Calculated properties

compound  space group  system  theory  remark  Fermi contact term for ⁶⁹Ga [MHz]  b(⁶⁹Ga) (axial hf term, A∥ = a + 2b) [MHz]
InGaZnO4 (indium gallium zinc oxide)  No. 10  Cr_Ga, Ga and Zn ordered in rows, charge 0, spin 3/2, about Cs symmetry, nucleus: Ga with 5 O at 1.90 to 2.14 Å, 3.06 Å from the atom with the most spin  r2SCAN on HSE06 geometries  the isotropic part lacks core polarization; in a test radical the isotropic part was over 25% off the all-electron value  37.9  1.14
zinc-blende gallium monophosphide  -  V_Ga–V_P pair, charge -1, spin 1/2, about Cs symmetry, nucleus: Ga with 3 P at 2.33 to 2.34 Å, with the most spin, mean of 2 alike  PBEsol on HSE06 geometries  this charge is never the stable one; the isotropic part lacks core polarization  202  41.4
monoclinic gallium sesquioxide  -  N_O–V_Ga pair, charge -1, spin 1/2, on the Ga site with 4 O at a mean 1.84 Å and the O site with 3 Ga at a mean 1.87 Å, about C1 symmetry, nucleus: Ga with 5 O at 1.92 to 2.01 Å and 1 N at 2.12 Å, part of the defect, 2.12 Å from the atom with the most spin  HSE06  this charge is never the stable one; the isotropic part lacks core polarization  -51.6  -0.48
hexagonal gallium mononitride  -  Mg_Ga, charge 0, spin 1/2, about C1 symmetry, nucleus: Ga with 4 N at 1.91 to 1.96 Å, 1.91 Å from the atom with the most spin, mean of 2 alike, the higher in isotropic coupling's size of 2 such  DD-PBE0 on HSE06 geometries  may not be the lowest state of this charge; the cell is far too small for this state; the isotropic part lacks core polarization  -32.0  1.36
zinc-blende gallium monoarsenide  No. 216  As_Ga, charge +1, spin 1/2, about Td symmetry, nucleus: Ga with 4 As at 2.45 to 2.46 Å, 6.13 Å from the atom with the most spin, mean of 12 alike  PBEsol on HSE06 geometries  the isotropic part lacks core polarization  25.4  0.99
diamond cubic Si  Fd-3m  Ga on Si's site next to a vacancy of Si, charge 0, spin 1/2, about Cs symmetry, nucleus: Ga with 3 Si at 2.37 to 2.38 Å, part of the defect, 4.06 Å from the atom with the most spin  HSE06  rough, as it's sensitive to the k-mesh; the isotropic part lacks core polarization  -5.85  3.08